vdW-DF3-opt1 gives CdSb2 (P-3m1, no. 164) (remark: doubtful) an avg. Fermi velocity vF of 7.852 10⁵ m/s.
r2SCAN+SOC predicts that Zr2PdGa (P4/mmm, no. 123) (remark: doubtful) has an avg. Fermi velocity vF of 3.970 10⁵ m/s.
LDA gives IrCu3 (R-3m) (remark: doubtful) an avg. Fermi velocity vF of 4.892 10⁵ m/s.
rMS-RPBEl predicts that CrIr (Pmma) (remark: doubtful) has an avg. Fermi velocity vF of 3.763 10⁵ m/s.
HSE06 predicts that Ag2Sn (I4/mmm) (remark: doubtful) has an avg. Fermi velocity vF of 11.71 10⁵ m/s.
r2SCAN gives ordered Hf0.5Zr0.5N (P-6m2, no. 187) (remark: doubtful) an avg. Fermi velocity vF of 4.725 10⁵ m/s.
HSE06 predicts that Hf2ZnIn (P4/mmm, no. 123) (remark: doubtful) has an avg. Fermi velocity vF of 3.694 10⁵ m/s.
PBEsol gives Ca2NiCu (R3m) (remark: doubtful) an avg. Fermi velocity vF of 3.932 10⁵ m/s.
SOGGA gives Au2AgAl (P4/mmm, no. 123) (remark: doubtful) an avg. Fermi velocity vF of 9.681 10⁵ m/s.
r2SCAN gives Zn3Al (P4/mmm, no. 123) (remark: doubtful) an avg. Fermi velocity vF of 12.14 10⁵ m/s.
vdW-DF3-opt1 predicts that Y2IrIn (P4/mmm) has an avg. Fermi velocity vF of 4.859 10⁵ m/s.
HLE17 predicts that AsTe2 (P-3m1) (remark: doubtful) has an avg. Fermi velocity vF of 8.565 10⁵ m/s.
PBEsol gives SrPd2In (R-3m, no. 166) (remark: doubtful) an avg. Fermi velocity vF of 6.661 10⁵ m/s.
r2SCAN+SOC predicts that Nb3In (P4/mmm, no. 123) (remark: doubtful) has an avg. Fermi velocity vF of 3.207 10⁵ m/s.
HSE06 gives L12 AgCu3 (remark: doubtful) an avg. Fermi velocity vF of 11.74 10⁵ m/s.
r2SCAN gives HgBi2 (P-3m1) (remark: doubtful) an avg. Fermi velocity vF of 6.762 10⁵ m/s.